{"compound": "SbSeS5", "space_group": "P1", "method": "r²SCAN+rVV10", "K_0 [GPa]": 9}
{"compound": "silica", "space_group": "C2/m", "method": "r2SCAN meta-GGA", "K_0 [GPa]": 165, "experimental value": "SiO2 (amorphous): bulk modulus 36.5 GPa (isothermal)"}